AgCo2GaF8 (space group Cmmm), Pb substituting for Ag, 1 in 4
functional: DFT (PBEsol)
remark: not the ground state
total spin magnetic moment of the cell: 23 μ_B
maximum local spin moment: 2.520 μ_B

scandium indium nitride (Sc<sub>2</sub>InN<sub>3</sub>) (space group No. 63), (001) surface plane, 4.5 Å slab
functional: r2SCAN+D3(BJ)-ATM
conduction band minimum below the vacuum level: 2.35 eV

Sr<sub>2</sub>PdAl intermetallic (space group No. 160), (11-20) surface plane, 8.7 Å slab
functional: PET-OMat-S (machine-learned potential)
E<sub>surf</sub>: 0.52 J/m^2

CsTaP2O8 (space group C2/m), Ge substituting for P, 1 in 6
functional: hybrid DFT (HSE06)
lattice constant a: 8.971 Å
b-axis length: 5.297 Å
unit cell dimension c: 8.913 Å
average distance from the dopant site to its 4 nearest neighbors: 1.736 Å
change in cell volume per atom: 0.992 %

Sc<sub>4</sub>PdAu<sub>2</sub>Ga intermetallic (space group No. 166), Zn-on-Ga substitution, 1-in-4 replacement
functional: DFT (PBEsol)
substitution energy: 0.47 eV

cubic RbNiF3 (space group Pm-3m), neutral F vacancy, 30-atom cell
functional: DFT (r2SCAN)
theoretical largest gap near E<sub>F</sub>: 0.637 eV
theoretical E<sub>LUMO</sub> − E<sub>HOMO</sub>: 0.071 eV

aluminum tin oxide (AlSnO<sub>3</sub>) (space group No. 162), (11-20) surface plane, 5.0 Å slab
functional: HISS
theoretical E<sub>gap</sub>: 4.59 eV

TaNbN2 (space group P-6m2), (11-20) surface, 5.9 Å film
functional: MACE-MPA-0 (machine-learned potential)
E<sub>surf</sub>: 2.53 J/m^2

Ti<sub>3</sub>Hf<sub>3</sub>TeS<sub>5</sub>Se<sub>6</sub> (space group No. 157), near configuration
functional: rVV10
DOS within ~0.4 eV of E<sub>F</sub>: 0.382 states/eV per atom
pairwise interaction energy ΔE<sub>int</sub> (positive = repulsive): -0.052 eV

magnesium zinc nitride (Mg<sub>2</sub>ZnN<sub>2</sub>) (space group No. 12), (100) surface plane, 13.9 Å slab
functional: HISS
conduction band minimum below the vacuum level: 3.03 eV

Sr3Au2Sn (space group P4/mmm), (101) surface, 14.4 Å film
functional: SOGGA
remark: doubtful
DOS within ~0.2 eV of E<sub>F</sub>: 0.616 states/eV per atom

Sc<sub>5</sub>Al<sub>3</sub> intermetallic (space group No. 12), Zn-on-Al substitution (next to 12 Sc), 1-in-12 replacement
functional: r2SCAN+SOC
DOS within ~0.4 eV of E<sub>F</sub>: 0.947 states/eV per atom

O1-NiO<sub>2</sub> (space group No. 164), Cd-on-Ni substitution, 5.56% Cd doping
functional: rVV10
total spin magnetic moment of the cell: 2 μ_B
maximum local spin moment: 0.246 μ_B

MnIr<sub>3</sub>Al<sub>2</sub> intermetallic (space group No. 164)
functional: r2SCAN+SOC
magnetic moment: 0.71 Bohr magnetons per atom

hexagonal VB<sub>2</sub>, Co-on-vanadium substitution, 1-in-8 replacement
functional: BEEF-vdW
remark: doubtful: it includes the strain energy of another functional's geometry
substitution energy: 2.69 eV

Ca<sub>2</sub>Ni<sub>2</sub>Zn intermetallic (space group No. 71), (100) surface plane, 4.1 Å slab
functional: DFT (PBEsol)
E<sub>surf</sub>: 1.01 J/m^2

MgCdTaPd<sub>9</sub> intermetallic (space group No. 139)
functional: DFT (PBEsol)
enthalpy of formation: -0.45 eV atom⁻¹

ZrKCs<sub>2</sub>OF<sub>5</sub> (space group No. 107), neutral H interstitial defect, 30 atoms per supercell
functional: SOGGA11
total spin magnetic moment of the cell: 0.998 μ_B
maximum local spin moment: 0.649 μ_B

cesium chromium selenide (CsCr<sub>5</sub>Se<sub>8</sub>) (space group No. 12), neutral Cr interstitial, 28 atoms per supercell
functional: DFT (r2SCAN)
maximum atomic displacement in the host lattice: 0.525 Å

Na4InBr5, (100) film, about 14 Å thick ({310} on the underlying cubic axes)
functional: vdW-DF3-opt2
theoretical E<sub>gap</sub>: 2.03 eV

tin platinum oxide (SnPtO<sub>4</sub>) (space group No. 65), (010) surface plane, 9.9 Å slab
functional: optB88-vdW
theoretical E<sub>gap</sub>: 0.00 eV

WO<sub>2</sub>Cl<sub>2</sub> (space group No. 9), sheet, layer count 3
functional: r2SCAN+rVV10
conduction band minimum below the vacuum level: 5.85 eV

Ca<sub>2</sub>Au<sub>4</sub>Zn<sub>3</sub>Sn intermetallic (space group No. 115), neutral Zn vacancy (8-fold site), supercell size: 30 atoms, reference: pure elements
functional: PET-OMAD-S (machine-learned potential)
E<sub>f</sub>: 0.71 eV

ScIn2Al2N5 (space group Cm), neutral In vacancy (site 1 of 2), 30-atom cell, from the pure elements
functional: optB88-vdW
remark: doubtful: it includes the strain energy of another functional's geometry
E<sub>f</sub>: 3.23 eV